{"formula": "amorphous In-Ga-Zn oxide (In:Ga:Zn = 1:1:2)", "case": "O atom (neighbours Ga at 1.86 Å (which has 3 O), Zn at 1.96 Å (4 O), Zn at 2.09 Å (5 O), Zn at 2.10 Å (4 O); 3.26 Å from the defect) at an O vacancy with one H 3.4 Å away (charge 0; as H on metal; the missing O was bonded to 2 Ga and 1 Zn; the metals nearest to the vacant site are Ga at 1.3 Å, Ga at 2.0 Å, Zn at 2.6 Å, Zn at 3.1 Å and Zn at 3.4 Å)", "xc": "LAK on r²SCAN geometries", "remark": "not checked against measurements; a learned potential made the glass; this form is never the stable one in HSE06", "¹⁷O Fermi contact term [MHz]": -28.2, "smallest-magnitude principal value of the ¹⁷O hyperfine tensor [MHz]": -16.4, "¹⁷O hyperfine tensor eigenvalue of second-largest magnitude [MHz]": -16.8, "principal ¹⁷O hyperfine coupling constant of largest magnitude [MHz]": -51.3}